DFT results

[r²SCAN] Rh₂LaAsP (P4/nmm, no. 129): volume-normalised absorption cross-section of a small spherical particle in water over 400–700 nm = 16 μm²/μm³, volume-normalised absorption cross-section of a small spherical particle in water over 700–1350 nm = 6.2 μm²/μm³
[r²SCAN] Ni₁₀SrP₆ (Pnma, no. 62): volume-normalised absorption cross-section of a small spherical particle in water over 400–700 nm = 20 μm²/μm³, volume-normalised absorption cross-section of a small spherical particle in water over 700–1350 nm = 4.8 μm²/μm³